Computed values

We ran r2SCAN+rVV10 on RhPd5Te12 (C2/m, monoclinic) and found that its plasma frequency ω_p is 2.94 eV, its Fermi velocity v_F (rms) is 4.54 ×10⁵ m/s, its product of resistivity and mean free path is 29.6 ×10⁻¹⁶ Ω m², its ω_p,min is 2.66 eV, its ω_p,max is 3.19 eV and its product of bulk resistivity and mean free path (ρ_0λ) along the optimal axis is 26.8 ×10⁻¹⁶ Ω m².

We ran r2SCAN on Rh2Ca2Si (C2/c, monoclinic) and found that its real dielectric function ε_1(633 nm) is 2.7 and its Im(ε) at 633 nm is 17.

When Au2CoF8 (C2/m, monoclinic) is calculated with HSE06, the largest absolute integrated magnetization in any Co atomic sphere is 3.04 Bohr magnetons and the largest absolute integrated magnetization in any F atomic sphere is 0.20 Bohr magnetons.

We ran r2SCAN on CrGdON (Pca21, orthorhombic) and found that its electric field gradient V_zz at Gd is 12.3 ×10²¹ V/m², its asymmetry parameter of the electric field gradient at Gd is 0.79, its Gd quadrupolar coupling magnitude is 377 MHz, its highest Gd NQR frequency is 207 MHz, its electric field gradient V_zz at Cr is -3.21 ×10²¹ V/m² and its asymmetry parameter of the electric field gradient at Cr is 0.27.

When PuK2I4Cl2 (C2/m, monoclinic) is calculated with r2SCAN+rVV10, the electron effective mass m_n* (density of states) is 16 m_0, the N_C (300 K) is 1.6e+21 per cm³, the ΔE to next CB (same spin) is 0.22 eV, the effective mass of holes is 1.1 m_0, the hole density-of-states effective mass is 1.6 m_0 and the 300 K effective density of valence-band states N_V is 5.1e+19 per cm³.

When Ga3PtSc2 (Pmm2, orthorhombic) is calculated with r2SCAN, the volume-specific absorption cross-section σ_abs/V of a small sphere in H₂O (400–700 nm) is 16 μm²/μm³ and the volume-specific absorption cross-section σ_abs/V of a small sphere in H₂O (700–1350 nm) is 4.9 μm²/μm³.

When La6CoIrAu2 (P21/c) is calculated with r2SCAN, the ΔH_f is -0.55 eV per atom.

We ran r2SCAN on TaPt2Zn2 (Cmmm) and found that its real dielectric function ε_1(633 nm) is -0.14 and its Im(ε) at 633 nm is 24.

When Ga12NiPr2 (P4/nbm, tetragonal) is calculated with r2SCAN, the electric field gradient V_zz at Ni is -1.36 ×10²¹ V/m², the asymmetry parameter of the electric field gradient at Ni is 0.00, the Ni quadrupolar coupling magnitude is 5.33 MHz and the highest Ni NQR frequency is 2.67 MHz.

We ran r2SCAN on InNi2Sc2 (P4/mbm, tetragonal) and found that its d_NN(Ni–Ni) is 2.48 Å, its nearest-neighbour Sc–Ni distance is 2.66 Å and its nearest-neighbour Ni–In distance is 2.83 Å.

We ran r2SCAN on GaMgYS4 (Imma, orthorhombic) and found that its bulk elastic modulus is 77 GPa.

We ran r2SCAN on L12 Pt3Y (Pm-3m, cubic) and found that its real dielectric function ε_1(633 nm) is 21 and its Im(ε) at 633 nm is 20.